Computed values

| compound | space group | case | functional | theoretical direct band gap [eV] | expt. |
|---|---|---|---|---|---|
| ordered Mg₀.₆Zn₀.₄O | Immm | (001)-oriented surface, d_slab = 22.7 Å | PBE0@PBE | 3.648 | - |
| HfO₂ | Pbca | (001)-oriented surface, d_slab = 5.0 Å | HSE06@PBE | 4.916 | bulk HfO2 (phase not stated): smallest direct gap 5.9 eV |